According to PBEsol, a sheet of ZnWO4 (+1% biaxial strain in its plane) has an elastic strain energy of 1.093 meV per atom and a mean in-plane stress (σ_xx + σ_yy)/2 (negative in compression) of 1.635 N/m.
According to GFN1-xTB (tight binding), orthorhombic ordered Si0.5Ge0.25Sn0.25 (Pmm2, #25) ((001) plane strained biaxially by -0.8%) has an elastic strain energy of 0.786 meV per atom and an average in-plane normal stress (+ tensile, − compressive) of -0.681 GPa.